First-principles data

With HSE06 hybrid DFT, we obtain for wurtzite cadmium oxide (P6_3mc) a calculated Eg^dir of 1.11 eV. Measurements on CdO (Fm-3m) find a smallest direct gap of 2.26 eV (polycrystal, optical, degenerate n-type, annealed at 900 C, Burstein-shifted, photocurrent spectroscopy).

Calculations on LiMo3O8Y (P3m1) with r²SCAN+U yield a calculated Eg^dir of 1.38 eV.

With HSE06 hybrid DFT, we obtain for BeNH (beryllium imide) (P4/nmm) a calculated Eg^dir of 5.21 eV and a volumetric mass density of 1.70 g cm⁻³.

Calculations on RbBF4 (rubidium tetrafluoroborate) (I-42m) with HSE06 hybrid DFT yield a calculated Eg^dir of 9.99 eV.

Calculations on ClI3Th (P2_1/c) with HSE06 hybrid DFT yield a calculated Eg^dir of 3.17 eV.

With GGA-PBE, we obtain for low-temperature orthorhombic NaCN (Pmmn) a calculated Eg^dir of 5.27 eV.

With r²SCANh, we obtain for Cs2MnF4 (cesium tetrafluoromanganate(II)) (I4/mmm) a calculated Eg^dir of 4.75 eV and a volumetric mass density of 4.81 g cm⁻³.

With HSE06 hybrid DFT, we obtain for Sr3Sc2O5Cl2 (I4/mmm) a calculated Eg^dir of 6.08 eV.

Calculations on BaGeH3 (C2/m) with HSE06 hybrid DFT yield a calculated Eg^dir of 2.12 eV, a volumetric mass density of 3.66 g cm⁻³ and a ΔE vs. competing phases of 99 meV atom⁻¹.

With HSE06 hybrid DFT, we obtain for K2NiP2 (Pnma) a calculated Eg^dir of 2.25 eV.

With HSE06 hybrid DFT, we obtain for CsLiLu2Se4 (R-3m) a calculated Eg^dir of 3.26 eV.

With HSE06 hybrid DFT, we obtain for BaCu2F6 (I422) a calculated Eg^dir of 4.58 eV and a volumetric mass density of 4.66 g cm⁻³.

Calculations on Hg4MnS5 (R3m) with r²SCAN+rVV10 yield a calculated Eg^dir of 0.18 eV.

With HSE06 hybrid DFT, we obtain for Li2Ni2O6Te (Cm) a calculated Eg^dir of 4.27 eV and a volumetric mass density of 4.87 g cm⁻³.

With HSE06 hybrid DFT, we obtain for Mg4CdS5 (C2/m) a calculated Eg^dir of 3.20 eV.

Calculations on Bi2SiO5 (P-1) with HSE06 hybrid DFT yield a calculated Eg^dir of 4.24 eV.